DFT results

- Ge, carbon–phosphorus complex (C_Ge–P_Ge), total magnetic moment 1 μB for q = 0 and 0 μB for q = -1: HISS + one-dimensional multiphonon theory with HSE06 coupling (remark: the pair isn't bound at some charges; such values missed their lab check badly, and real capture can be far faster) direct multiphonon electron capture cross-section at room temperature, charge state 0 8.8e-15 cm²
- monoclinic HfO2 (P21/c), In on Hf's site next to Zr on Hf's site, charge 0, spin 1/2, about C1 symmetry, nucleus: O with 3 Hf at 2.16 to 2.25 Å and 1 In at 2.21 Å, 2.62 Å from the atom with the most spin: r²SCAN on HSE06 geometries (remark: in a test radical the isotropic part was over 25% off the all-electron value) ¹⁷O isotropic hyperfine coupling constant -1.85 MHz, axial component of the ¹⁷O hyperfine tensor, (A∥ − A_iso)/2 -4.26 MHz
- HfZrO4 (P-1), Sr on Hf's site, an ordered alloy: HSE06 (remark: a charge may not be stable; the host's gap may be too narrow) transition level ε(0/2-) measured from the VBM 1.27 eV, transition level ε(0/2-) measured down from the CBM 4.18 eV
- Ni3Si (#221), iron diffusing interstitially: optB86b-vdW on r²SCAN geometries (remark: not checked against measurements) activation energy for migration within the (001) plane 0.28 eV, migration barrier in all three dimensions 1.22 eV, dissolution energy of Fe at the rate-limiting saddle point (reference: bulk iron) 4.14 eV, energy cost of the true interstitial over the most stable form, where it replaces a host atom on its site 0.13 eV, activation energy for migration as a true interstitial, with no stop on a host atom's site 0.99 eV
- AlCl3* + CuCl* → AlCl4* + Cu* on Al/Cu-terminated η2-CuAl(001) (b < c < a setting): RPBE//rev-vdW-DF2 (remark: this method puts whole depositions too far uphill) reaction energy relative to isolated adsorbed species, without coadsorbate interactions 0.76 eV
- zinc-blende GeSi (F-43m), Pd on Si's site: DD-RSH-CAM (remark: less sure for a partly filled d or f shell) transition level ε(+/0) measured from the VBM 0.21 eV, transition level ε(+/0) measured down from the CBM 0.80 eV
- EtSH adsorbed on bare diamond(100), with symmetric dimers (2×1), coverage 0.99 per nm², reacted: split into C2H5S (on C) and H (on C), 1 S-H bond opened: RPBE-D3//r²SCAN+rVV10 (remark: the same calculation in r2SCAN+rVV10 missed its lab check; other products may be lower) reactive adsorption energy from the gas (negative if exothermic) -3.46 eV
- (101) face of α-cristobalite (SiO2) bearing 4.9 single silanols (≡Si–OH) per square nanometre, reaction O-InMe(dmp)* + NH3 → O-In(NH2)(dmp)* + CH4 (co-reactant's ligand exchange; following O-H* + InMe2(dmp) → O-InMe(dmp)* + CH4; the grafted In is bonded to one O of the surface; dmp = 3-dimethylaminopropyl), in-plane supercell area of 1.63 nm²: transition-state theory on r²SCAN+rVV10 (remark: this method missed its lab check on barriers; a higher saddle may lie on the way) lg(r/s⁻¹) per vacant site for reaction from the gas phase at 100 °C and 1 Torr -5.1, lg(r/s⁻¹) per vacant site for reaction from the gas phase at 200 °C and 1 Torr -3.6, lg(r/s⁻¹) per vacant site for reaction from the gas phase at 300 °C and 1 Torr -2.6, lg(r/s⁻¹) per vacant site for reaction from the gas phase at 400 °C and 1 Torr -1.9, log10 of the rate constant (s⁻¹) for reaction from the adsorbed state at 100 °C -3.6, log10 of the rate constant (s⁻¹) for reaction from the adsorbed state at 200 °C -0.3
- a 4-layer stack of GaS in AbbA BccB CbbC BaaB stacking, sites lettered from the bottom, anions in capitals: r²SCAN+rVV10 perpendicular separation of neighbouring atomic planes across the gap between layers 1 and 2 from the bottom 3.184 Å, perpendicular separation of neighbouring atomic planes across the gap between layers 2 and 3 from the bottom 3.202 Å, perpendicular separation of neighbouring atomic planes across the gap between layers 3 and 4 from the bottom 3.185 Å
- a-MgSiO3, reaction Si-O + HBr → Si-Br + H-O of one molecule with one Si-O bond, attack on Si with 4 O ligands, at one bond of length 1.64 Å selected for a low TS, leaving O attached to 2 Si and 1 Mg at 124° and 130° relative to the bond: PBE0-D3(BJ) on r²SCAN+rVV10 geometries (remark: the same calculation in r2SCAN+rVV10 missed its lab check on reaction energies; a learned potential made the glass; other bonds change too; the search is unsure in glasses with a metal) ΔEr with respect to the isolated gas molecule and the empty glass host (exothermic if < 0) 1.64 eV
- reaction Rh(CH2CHCHCH2)(Cp)* + O* → Rh(Cp)* + CH2CHCH(CH2)O* on Rh(100): optB88-vdW//rev-vdW-DF2 (remark: the same calculation in rev-vdW-DF2 missed its lab check; an adsorbate's ring lies on the surface, and has nearly left its metal; the saddle is only one stage's, and another may be higher; a lower path, on which other bonds change too, may exist; DFT didn't follow the whole path) activation energy Ea (reference: reactants adsorbed separately) 2.39 eV
- a-In–Ga–Zn–O with cation ratio In:Ga:Zn = 3:1:2, O atom (bonded to 2 In and 1 Ga; 3.80 Å from the defect) at an O vacancy with one H 4.0 Å away (charge -1; as H on metal; the missing O was bonded to 2 In and 2 Zn; the metals nearest to the vacant site are In at 1.3 Å, In at 1.7 Å, In at 2.8 Å, Zn at 3.8 Å and Ga at 3.8 Å): HSE06 on r²SCAN geometries (remark: such values missed their lab check; a learned potential made the glass; metals trap two of the electrons, and in HSE06 such forms are almost never as stable as charge +1) NQCC C_Q for ¹⁷O 5.01 MHz
- Co(CO)4 on Al/Co-terminated CoAl(110) in the presence of preadsorbed C2H5 (3.3 × 10¹⁴ cm⁻²), in-plane cell area 0.91 nm²: r²SCAN+rVV10//rev-vdW-DF2 (remark: the same calculation in rev-vdW-DF2 missed its lab check on clean surfaces; it may split as it lands; the slab's lower magnetic state isn't used) adsorption energy ΔE_ads (exothermic negative) -4.33 eV
- RuSi (#221), indium diffusing interstitially: r2SCAN q_Bader(In) at the transition state 0.15 e, m_In at the TS 0 μ_B, transition-state relaxation volume 37.3 Å³, d_min(In-Si) at the TS 2.31 Å, d_min(In-Ru) at the TS 2.40 Å
- bare NiSi(010), in the setting Pnma, whose b is the shortest axis, recoil ejection of Si from the surface, kick along the outward normal to the Si atom, which has 4 Si-Ni and 1 Si-Si bonds to the surface and lies 0.01 Å below the highest atom, 1.13 nm² cell at 0 K: r2SCAN mean silicon-nickel bond length to the surface before the kick 2.33 Å, length of its Si-Si bond to the surface (before the kick) 2.46 Å, atoms-in-molecules (AIM) charge on the kicked Si before the impulse 0.30 e, mean Bader charge on the bonded Ni neighbors before the kick -0.44 e, mean Bader charge on the bonded Si neighbors before the kick 0.50 e
- HfSiO4 (#141), nitrogen incorporated on the oxygen sublattice (N_O), total spin moment of 1 μB in the +2 charge state and 0 μB in the +1 charge state, with a metastable structure in the +2 charge state: DD-r²SCAN + one-dimensional multiphonon theory with HSE06 coupling (remark: one charge is never the lowest (negative U); the same atoms are lower as another defect; the spin is unsure; from an extrapolated curve; such values missed their lab check badly, and real capture can be far faster) direct multiphonon hole capture cross-section at room temperature, charge state +1 2.3e-18 cm²
- (Li, Ta)-codoped w-GaN with Li on 12.5% and Ta on 12.5% of cation sites, zero pressure, single Ga36Li6Ta6N48 SQS realization, lowest switching path found with all atoms free to move independently, 48 f.u.: r²SCAN+rVV10 (remark: not checked against measurements) polarization switching barrier 64.8 meV per formula unit
- the transition state of the gas-phase protolysis Rh(EtCp)(CO)2 + HBr → RhBr(CO)2 + EtCpH, singlet path; EtCpH: 1-ethylcyclopentadiene: ωB97X-D3(BJ) d(Rh–C) of the breaking bond 2.23 Å, MBO of the breaking Rh–C bond 1.62, d(H–Br) of the breaking bond 1.85 Å, MBO of the breaking H–Br bond 0.44, r_Rh–Br (forming bond) 3.44 Å, MBO(Rh···Br) for the bond being formed 0.14
- the gas-phase protolysis Sn(CH3O)Cl3 + CH3OH → Sn(CH3O)2Cl2 + HCl: ωB97X-D3(BJ) ΔrS(298 K, 1 bar) -23.1 J/(mol K), ΔZPE of reaction -10.6 kJ/mol
- 4H-SiC, beryllium–scandium complex (Be_Si–Sc_Si), 4H polytype, charge -1, on the Si site with 4 C at 1.88 to 1.89 Å, atom: Sc with 5 C at 2.10 to 2.91 Å, part of the defect: PBEsol ΔSCF on r²SCAN geometries (remark: such values missed their lab check, which had only other elements; HSE06 may give another structure) Sc 2p core-level binding energy shift relative to substitutional Sc on the Si site in charge state -1 0.69 eV
- Os (P63/mmc), free-standing 0.65 nm thick (0001) film, 3 atomic layers, with 7.7 Cl atoms/nm² adsorbed in an ordered layer on the top face, 300 K, current along [1-100]: RPBE on rescaled r²SCAN geometries (remark: not checked against measurements; the adsorbed atoms are so close that they probably repel and overlap) ballistic conductance per unit width for a Fermi level shift of -0.2 eV 10.7 G₀/nm, ballistic conductance per unit width for a Fermi level shift of -0.1 eV 10.3 G₀/nm, ballistic conductance per unit width for a Fermi level shift of +0.1 eV 9.98 G₀/nm, ballistic conductance per unit width for a Fermi level shift of +0.2 eV 10.0 G₀/nm
- diamond cubic Si (Fd-3m), Se on Si's site next to interstitial Cl, in its lowest form at each charge: HSE06 lowest principal value of the force dipole tensor at defect charge q = 0 (positive when it dilates the crystal) 4.0 eV, intermediate principal elastic dipole component, charge 0 (sign convention: positive = expansive) 4.8 eV, highest principal component of the elastic dipole tensor, P_max (charge state 0, positive for expansion of the host) 29.7 eV
- TaN (01-12) (#187), WC-type structure, 16.3 Å slab, cut between atomic planes 0.42 Å apart, with N outermost on one side and Ta on the other, reconstructed in a cell of 2.94 × 11.69 Å, on the side cut with N outermost, for the N atom 1.18 Å below the outermost atom: r2SCAN (remark: r2SCAN probably overstates the clean faces' magnetism) Bader effective charge Q -1.68 e, shortest nitrogen-tantalum distance 2.203 Å, on-site magnetic moment m 0.00 μ_B
- elementary step NbF5* → NbF4* + F* on the Si termination of NbSi2(10-12) at 16.9 nm⁻² Nb precoverage, in-plane cell area 1.53 nm²: RPBE//rev-vdW-DF2 (remark: the surface itself rearranges; the layer rearranges into a lower form than its reference; the layer is metastable; only an estimate, as no saddle converged) ETS − E(gas-phase reactant) -3.40 eV, transition-state destabilization relative to the clean surface, both energies referenced to the gas (positive = less stable) -4.03 eV